* reaction Si3H8* → SiH3SiH2SiH2* + H* on Ni-terminated δ-Ni2Si(100) (axes b < a < c) precovered with 2.9 CH2CHCH2 per nm², surface cell area 1.05 nm²: harmonic transition-state theory on rev-vdW-DF2 (remark: this method missed its lab check on clean surfaces' barriers; the layer rearranges into a higher form than its reference, and a lower one may exist) log10 of the reaction probability per collision from the gas (300 °C, if the layer doesn't block it) 0.0
* the reaction CH3CH(CH3)OH* → CH3CH(CH2)OH* + H* on Mo(110) precovered with 4.5 N(CH3)2 per nm², 1.12 nm² cell: harmonic transition-state theory on RPBE//rev-vdW-DF2 (remark: the layer rearranges into a higher form than its reference, and a lower one may exist; may be too fast, as any rise to the separated fragments isn't counted) log10 of the reaction probability per collision from the gas (300 °C, if the layer doesn't block it) -26.5
* CH3CH2I* → C2H5* + I*, Rh(111), 2.5 Me-amd nm⁻² precoverage, 1.57 nm² cell, Me-amd: N,N'-dimethylacetamidinate: harmonic transition-state theory on optB88-vdW//rev-vdW-DF2 (remark: the same calculation in rev-vdW-DF2 missed its lab check on clean surfaces' barriers; any barrier to entering the layer is left out) log10 of the reaction probability per collision from the gas (300 °C, if the layer doesn't block it) 0.0
* reaction Si3H8* → SiH3SiH2* + SiH3* on Si-terminated MnP-type RhSi(011) (axes b < a < c) precovered with 4.4 PF3 per nm², surface cell area 1.58 nm²: harmonic transition-state theory on r²SCAN+rVV10//rev-vdW-DF2 (remark: the same calculation in rev-vdW-DF2 missed its lab check on clean surfaces' barriers; only an estimate, as no saddle converged) log10 of the reaction probability per collision from the gas (300 °C, if the layer doesn't block it) -7.7
* Si2Cl6* → SiCl2SiCl3* + Cl* on Si-terminated tetragonal MoSi2(112) with 6.5 Cl/nm² preadsorbed, surface cell area 1.24 nm²: harmonic transition-state theory on rev-vdW-DF2 (remark: this method missed its lab check on clean surfaces' barriers; the saddle has no imaginary mode on a rigid slab; the surface itself rearranges; the layer rearranges into a higher form than its reference, and a lower one may exist; may include a further rebuilding of the surface; the barrier may be too low, as DFT didn't follow the whole path; may be too fast, as any rise to the separated fragments isn't counted) log10 of the reaction probability per collision from the gas (300 °C, if the layer doesn't block it) -15.7
* the reaction CH3CH2I* → C2H5* + I* on Ru(0001) precovered with 5.9 Cl per nm², 1.02 nm² cell: harmonic transition-state theory on r²SCAN+rVV10//rev-vdW-DF2 (remark: the same calculation in rev-vdW-DF2 missed its lab check on clean surfaces' barriers; any barrier to entering the layer is left out) log10 of the reaction probability per collision from the gas (300 °C, if the layer doesn't block it) -2.0
* AlI3* dissociating into AlI2* and I* on Al/Ni-terminated NiAl (110) precovered with 2.4 1-dimethylamino-2-propoxide per square nanometre, 1.64 nm² cell, dmap: 1-dimethylamino-2-propoxide: harmonic transition-state theory on optB88-vdW//rev-vdW-DF2 (remark: the same calculation in rev-vdW-DF2 missed its lab check on clean surfaces' barriers; the layer has a lower arrangement that the search missed; the saddle has no imaginary mode on a rigid slab; any barrier to entering the layer is left out; may be too fast, as any rise to the separated fragments isn't counted) log10 of the reaction probability per collision from the gas (300 °C, if the layer doesn't block it) 0.0
* Si2H6(ad) → SiH3SiH2(ad) + H(ad) on Ni/Si-terminated NiSi(111) precovered with 6.9 × 10¹⁴ Cl atoms/cm², surface cell area 1.16 nm²: harmonic transition-state theory on r²SCAN+rVV10//rev-vdW-DF2 (remark: the same calculation in rev-vdW-DF2 missed its lab check on clean surfaces' barriers; the surface itself rearranges; any barrier to entering the layer is left out) log10 of the reaction probability per collision from the gas (300 °C, if the layer doesn't block it) -0.1
* reaction AlH(CH3)2* → Al(CH3)2* + H* on Al-terminated γ-TiAl(110) precovered with 17.5 F per nm², surface cell area 1.37 nm²: harmonic transition-state theory on RPBE//rev-vdW-DF2 (remark: the layer has a lower arrangement that the search missed; the barrier may be too high, as the path starts above the reactants' lowest state; the surface itself rearranges; the layer rearranges into a higher form than its reference, and a lower one may exist; the search may have missed a lower arrangement of the layer; may include a further rebuilding of the surface; any barrier to entering the layer is left out) log10 of the reaction probability per collision from the gas (300 °C, if the layer doesn't block it) -13.6
* decomposition of SiH4* to SiH3* + H* over silicon-terminated tetragonal WSi2(112) with preadsorbed fluorine (16.9 atoms/nm²), surface cell area 1.24 nm²: harmonic transition-state theory on rev-vdW-DF2 (remark: this method missed its lab check on clean surfaces' barriers; the layer has a lower arrangement that the search missed; the surface itself rearranges; the layer rearranges into a higher form than its reference, and a lower one may exist; may include a further rebuilding of the surface) log10 of the reaction probability per collision from the gas (300 °C, if the layer doesn't block it) -16.5
* dissociation of SiH3N(CH3)2* into SiH2N(CH3)2* and H* on the Si-terminated NbSi2(10-12) surface precovered with 13.7 Si atoms/nm², surface cell area 1.53 nm²: harmonic transition-state theory on optB88-vdW//rev-vdW-DF2 (remark: the same calculation in rev-vdW-DF2 missed its lab check on clean surfaces' barriers; the layer has a lower arrangement that the search missed; the barrier may be too high, as the path starts above the reactants' lowest state; may be too fast, as any rise to the separated fragments isn't counted) log10 of the reaction probability per collision from the gas (300 °C) -4.8
* the reaction Si2H6* → SiH3SiH2* + H* on Si-terminated CoSi2(111) precovered with 9.9 Cl per nm², 1.12 nm² cell: harmonic transition-state theory on rev-vdW-DF2 (remark: this method missed its lab check on clean surfaces' barriers; the layer has a lower arrangement that the search missed; the surface itself rearranges; the layer rearranges into a higher form than its reference, and a lower one may exist; may include a further rebuilding of the surface; a lower path may have been missed) log10 of the reaction probability per collision from the gas (300 °C, if the layer doesn't block it) -17.3
* reaction Al(C2H5)3* → Al(C2H5)2* + C2H5* on Al/Co-terminated CoAl(110) precovered with 4.4 Cl per nm², surface cell area 0.91 nm²: harmonic transition-state theory on optB88-vdW//rev-vdW-DF2 (remark: the same calculation in rev-vdW-DF2 missed its lab check on clean surfaces' barriers; the saddle has no imaginary mode on a rigid slab; the layer rearranges into a higher form than its reference, and a lower one may exist; may be too fast, as any rise to the separated fragments isn't counted) log10 of the reaction probability per collision from the gas (300 °C, if the layer doesn't block it) -0.4
* reaction Ir(EtCp)(cod)* → Ir(cyclo[C(CHCH3)CHCHCHCH])(cod)* + H* on Ir(211) precovered with 7.7 O per nm², 1.82 nm² cell, cod: 1,5-cyclooctadiene: harmonic transition-state theory on optB88-vdW//rev-vdW-DF2 (remark: the same calculation in rev-vdW-DF2 missed its lab check on clean surfaces' barriers; any barrier to entering the layer is left out; may be too fast, as any rise to the separated fragments isn't counted) log10 of the reaction probability per collision from the gas (300 °C, if the layer doesn't block it) 0.0
* SiH2I2(ad) → SiHI2(ad) + H(ad) on Co/Si-terminated CoSi(100) precovered with 8.5 × 10¹⁴ Cl atoms/cm², surface cell area 1.17 nm²: harmonic transition-state theory on rev-vdW-DF2 (remark: this method missed its lab check on clean surfaces' barriers; the layer rearranges into a higher form than its reference, and a lower one may exist) log10 of the reaction probability per collision from the gas (300 °C, if the layer doesn't block it) -15.7
* AlCl3(ad) → AlCl2(ad) + Cl(ad) on Al/Ir-terminated IrAl(110) precovered with 9.8 × 10¹⁴ F atoms/cm², surface cell area 1.02 nm²: harmonic transition-state theory on r²SCAN+rVV10//rev-vdW-DF2 (remark: the same calculation in rev-vdW-DF2 missed its lab check on clean surfaces' barriers; the layer has a lower arrangement that the search missed; the surface itself rearranges; counts from the reactant's rearranged layer; the search may have missed a lower arrangement of the layer; may include a further rebuilding of the surface; any barrier to entering the layer is left out; may be too fast, as any rise to the separated fragments isn't counted) log10 of the reaction probability per collision from the gas (300 °C, if the layer doesn't block it) 0.0